{"compound": "bare (111)-oriented palladium surface", "system": "surface Pd atom (bonded to 9 Pd, and to Mo of the adsorbate; 0.1 Å above the adsorbate-free surface's top heavy atom) beside intact adsorbed MoO2Cl2, surface coverage 0.95 nm⁻²", "method": "r2SCAN+rVV10", "remark": "at best metastable, as a reacted form is lower", "shortest Pd-Pd bond distance [angstrom]": 2.71, "length of the longest palladium–palladium bond [angstrom]": 2.90, "distance from surface Pd to the bonded Mo atom of the adsorbate [angstrom]": 2.52}